Calculated properties

ScBN2(001) surface [#12], 9.8 Å film
functional: PET-OMAD-S (machine-learned potential)
surface energy per unit area: 0.28 J m-2

LaSF [#194], neutral F vacancy (V_F), 24-atom cell, from the pure elements
functional: SevenNet-0 (machine-learned potential)
formation enthalpy: 5.07 eV